First-principles data

Co1 Ni1 Pd2 (Cmmm); EAM (force field); incompressibility 174 GPa